{"formula": "WZnMgCaO₆", "sg": "R3", "xc": "HSE06", "direction-averaged hole mass mh (harmonic mean) [mₑ]": 3.558, "ΔH_mix relative to CaZn₂WO₆ (R3) and CaMg₂WO₆ (R3) [meV atom⁻¹]": 8.788}
{"formula": "MgGeSe₃", "sg": "R3̄", "xc": "HSE06", "mass per unit volume [g/cm3]": 4.964, "mean NN distance [Å]": 2.560, "lattice constant a [Å]": 6.543, "c-axis lattice parameter [Å]": 18.08, "average distance from the Se site to its 4 nearest neighbors [Å]": 2.638}